Calculated properties

At the r2SCAN level, a slab cut parallel to the (11-20) plane of MgP2Zn2 (approximately 8 Å thick, indexed in the ordered unit cell, with Be on the outermost Zn sites) shows an electron affinity of 3.5 eV. According to WC, a (010) slab of Ge4S2SeTe [P21/m] (slab thickness = 7.8 Å) has an electron affinity of 4.2 eV. At the PBEsol level, a (010) slab of AlAsCa2Ge [P21/m] (slab thickness = 12.7 Å) shows an electron affinity of 3.3 eV. According to MS1, a (010) slab of O3SnTi [P21/m] (slab thickness = 5.6 Å) has an electron affinity of 2.7 eV. According to MS1, an ultrathin sheet of GaInSeTe [P63mc] (number of layers: 3) (remark: doubtful) has an electron affinity of 4.8 eV. According to mBEEF, a (110) slab of Mg2SeTe [P4/mmm] (slab thickness = 14.3 Å) has an electron affinity of 3.9 eV. At the r²SCAN+D3(BJ) level, a (11-20) slab of AsGaInN [R3m] (slab thickness = 7.4 Å) shows an electron affinity of 4.5 eV. According to optB88-vdW, a slab cut parallel to the (100) plane of HfS8Sn2Zr (thickness ~12 Å, Se replacing the outermost S atoms) has an electron affinity of 5.7 eV. According to SCAN, a (100) slab of AlP3Si [Pnma] (slab thickness = 8.8 Å) (remark: doubtful: the cells may differ in a second way, such as a distortion that only some of them made, so their differences needn't come from the stated change) has an electron affinity of 4.3 eV. At the r2SCAN level, the (001) surface of orthorhombic CsO4I [Pnma] (21.6 Å film) shows an electron affinity of 4.3 eV. According to LDA, a (110) slab of PbSr3Te4 [P4/mmm] (slab thickness = 16.4 Å) has an electron affinity of 3.3 eV. At the r²SCAN+rVV10 level, a (100) slab of INaO3 [Pnma] (slab thickness = 9.6 Å) shows an electron affinity of 3.3 eV. According to vdW-DF3-opt1, a (100) slab of AsBa4Br5 [Immm] (slab thickness = 4.9 Å) has an electron affinity of 2.3 eV. At the r2SCAN level, the (010) surface of fergusonite LuNbO4 [C2/c] (5.4 Å film) shows an electron affinity of 3.1 eV. According to PBEsol, a (100) slab of KNa2P [Pmmn] (slab thickness = 9.8 Å) has an electron affinity of 2.9 eV. At the PBEsol level, a (11-20) slab of Rb4SeTe [R-3m] (slab thickness = 11.6 Å) shows an electron affinity of 1.9 eV. According to HSE06, a (001) slab of orthorhombic BaCu2S2 (slab thickness = 20.4 Å) has an electron affinity of 1.6 eV. At the r²SCAN+D3(BJ)-ATM level, a (010) slab of BaCaSi [Pnma] (slab thickness = 7.5 Å) shows an electron affinity of 2.5 eV. According to r²SCAN+D3(BJ)-ATM, a (110) slab of BaF6Zr [Cmme] (slab thickness = 12.6 Å) has an electron affinity of 1.9 eV. According to HSE06, a (001) film of YAgS2 (about 12 Å thick (on the ordered crystal's own axes), with Te for the outermost S) has an electron affinity of 3.6 eV. According to rVV10, an ultrathin sheet of Mo3S3SeTe2 [Cm] (1 monolayer) (remark: doubtful) has an electron affinity of 3.7 eV. At the LDA level, the (110) surface of ZrO2 [Pca21] (3.6 Å film) shows an electron affinity of 2.9 eV. As measured, ZrO2 (phase not stated) has an electron affinity of 2.07 eV. At the HSE06 level, a (110) slab of In2SSe [Pmn21] (slab thickness = 7.6 Å) shows an electron affinity of 4.6 eV. According to HLE17, a (010) film of Al2Si2O7 (about 12 Å thick (on the ordered crystal's own axes)) has an electron affinity of 3.7 eV. According to optB86b-vdW, the (010) surface of SnSiGe2 [Pmc21] (14.2 Å film, hydrogen-capped) has an electron affinity of 4.0 eV. At the rev-vdW-DF2 level, a sheet of CdCl2 [R-3m] (5 layers) shows an electron affinity of 4.7 eV. At the HSE06+D3(BJ) level, an ultrathin sheet of Sb4SeTe5 [P2/m] (number of layers: 2) shows an electron affinity of 4.3 eV. At the TASK level, a (001) slab of Br4HgTl2 [C2/m] (slab thickness = 7.7 Å) shows an electron affinity of 2.7 eV. According to r2SCAN, a (010) slab of BiCuS3Sr [P21/m] (slab thickness = 7.9 Å) has an electron affinity of 3.1 eV. According to PBEsol+D3(BJ), a (11-20) slab of AsIn4P3 [R3m] (slab thickness = 8.4 Å) has an electron affinity of 3.8 eV. At the HISS level, the (11-20) surface of AcScTeO6 [P312] (8.0 Å film) shows an electron affinity of 3.5 eV. At the PBEsol level, the (100) surface of ZnInNO [Pca21] (5.9 Å film) shows an electron affinity of 4.5 eV.